Within r2SCAN+rVV10, the etch step (*Ge)3Ge(OH) + H2O(g) → (*Ge)2Ge(OH)2 + *GeH (H2O breaking the Ge-Ge back bond) on slab of Ge(111) whose top-layer atoms are each capped with one H (simulation box with 1.25 nm² in-plane area) (remark: this method missed its lab check on barriers) is found to have an activation barrier (from the adsorbed state) of 2.07 eV, a transition-state energy (relative to the separated reactants) of 1.67 eV and a reverse barrier of 1.07 eV.
Within PBE0-D3(BJ)/SMD//B3LYP-D4, the aqueous cleavage of the Si-O bond of Si(OH)2-O in the ring Si(OH)2O(SiH2O)2 (a cluster model of strained SiO2) by HF with HCl (3 further explicit waters, etchant at 1 mol/L, its parts already together, associative path) (remark: this method missed its lab check) is found to have a Gibbs energy barrier at 25 °C (largest rise from the reactants or any minimum reached first) of 63.0 kJ/mol and a log10 of the Eyring rate per bond in s⁻¹ (25 °C, 1 mol/L of preassociated etchant) of 1.8.
Within HSE06 hybrid DFT, Pd on Si's site in β-Si3N4 [P63/m] (charge -1, spin 3/2, about Cs symmetry, nucleus: N with 2 Si at 1.68 Å and 1 Pd at 2.03 Å, 2.03 Å from the atom with the most spin) (remark: the ground state is unsure) is found to have a net p spin on the atom (in its PAW sphere) of 0.165 electrons.
Within HSE06-D3(BJ)//r2SCAN+rVV10, the reaction SiH3(g) + H* → SiH4(g) (abstraction by a radical) at a surface Si atom that is rebonded to a step on hydrogen-terminated Si(001)-2×1 surface with SB steps in the rebonded configuration (slab model with a 4.73 nm² lateral cell) (remark: r2SCAN+rVV10 missed its lab check on barriers; a barrierless path may exist; the surface has already gained unpaired spins) is found to have an activation barrier (from the adsorbed state) of 0.60 eV.
an O vacancy close to the SiO<sub>2</sub>/Al<sub>0.25</sub>Ga<sub>0.75</sub>N interface for the two polar orientations of Al<sub>0.25</sub>Ga<sub>0.75</sub>N (1.0 Å into amorphous SiO<sub>2</sub> from interface 1 (metal-polar Al<sub>0.25</sub>Ga<sub>0.75</sub>N(0001)/SiO<sub>2</sub>), site bonded to 1 Al and 1 Si) was studied in HSE06 hybrid DFT (remark: one site in one model; one charge is only metastable; this method missed its lab check; includes rebonding), where its mass-weighted displacement ΔQ between the charge states (0/-2) equals 12.7 amu^½ Å.
Ag replacing Zn adjacent to Na replacing Zn in ZnO (charge -1, spin 1/2, about Cs symmetry, nucleus: Ag with 4 O at 2.02 to 2.26 Å, part of the defect and with the most spin) was studied in PBEsol on HSE06 geometries (remark: transition-metal guests' couplings missed their lab check; sensitive to the k-mesh; rough, as it's sensitive to the k-mesh; the orbital term is left out, and may be large), where its isotropic ¹⁰⁷Ag hyperfine coupling a equals -19.2 MHz and its axial ¹⁰⁷Ag hyperfine coupling b (A∥ = a + 2b) equals -19.8 MHz.
Within DD-PBE0 on HSE06 geometries, Mg replacing Ga adjacent to O replacing P in GaP (charge -1, spin 1/2, about Cs symmetry, nucleus: Ga with 3 P at 2.36 to 2.38 Å, with the most spin) (remark: the isotropic part lacks core polarization) is found to have an isotropic ⁶⁹Ga hyperfine coupling a of 1764 MHz and an axial ⁶⁹Ga hyperfine coupling b (A∥ = a + 2b) of 80.2 MHz.
Within HSE06 on r2SCAN geometries, an O atom (bonded to 2 In and 2 Zn; 2.70 Å from the defect) at interstitial H (charge -1; as H on metal; nearest metals Zn at 1.7 Å, Zn at 1.9 Å, In at 2.3 Å, Zn at 2.5 Å and Zn at 3.1 Å) in amorphous In-Ga-Zn oxide (In:Ga:Zn = 5:1:6) (remark: such values missed their lab check; a learned potential made the glass; usually not the lowest form at this charge; includes a lasting rearrangement of the glass) is found to have a quadrupole coupling C_Q of ¹⁷O of 5.87 MHz.
the gas-phase ligand exchange NbH3Cp2 + SiH2Cl2 → NbH2Cp2Cl + SiH3Cl was studied in transition-state theory with Eckart tunneling on ωB97M-V//ωB97X-D3(BJ) (remark: not checked against measurements; part of the path wasn't followed, so the barrier may be higher), where its log10 of the rate constant in cm³ molecule⁻¹ s⁻¹ (100 °C, high-pressure limit) equals -28.2, its log10 of the rate constant in cm³ molecule⁻¹ s⁻¹ (200 °C, high-pressure limit) equals -25.4, its log10 of the rate constant in cm³ molecule⁻¹ s⁻¹ (300 °C, high-pressure limit) equals -23.5 and its log10 of the rate constant in cm³ molecule⁻¹ s⁻¹ (400 °C, high-pressure limit) equals -22.2.
Within r2SCAN on r2SCAN+rVV10 geometries, an N atom (bonded to 2 C and Hf, and to Hf of the surface) of intact adsorbed HfCp(NMe2)3 on hydroxylated (001) face of monoclinic-phase HfO<sub>2</sub> bearing 7.6 bridging OH groups per square nanometer (0.95 nm⁻² coverage) (remark: partly dissociated, with a bond stretched by over 18%; at best metastable, as a reacted form is lower) is found to have a Bader charge of N (ground state) of -1.29 e, a Bader charge of N (with the core hole, counting its charge) of -1.21 e and an adsorbate's gain of Bader electrons with the core hole (which overstates the charge transfer) of 0.19.
Within r2SCAN meta-GGA, antipolar orthorhombic (Pbca) Hf0.5Zr0.5O2 with Zn on 6.25% of the cation sites and W on 6.25% of the cation sites (stress-free, one quasi-random Hf14Zr14Zn2W2O64 cell) (remark: not checked against measurements) is found to have a shortest edge of the pseudocubic cell of 5.007 Å, a middle edge of the pseudocubic cell of 5.070 Å and a longest edge of the pseudocubic cell of 5.228 Å.
Within optB88-vdW//rev-vdW-DF2, adsorbed BH<sub>3</sub> on Rh(111) with preadsorbed F at 11.9 atoms/nm² (slab area 1.01 × 10⁻¹⁴ cm² per cell) (remark: the same calculation in rev-vdW-DF2 missed its lab check on clean surfaces) is found to have an adsorption energy (negative if bound) of -0.89 eV and a change in adsorption energy from the clean surface (positive if weaker) of 1.55 eV.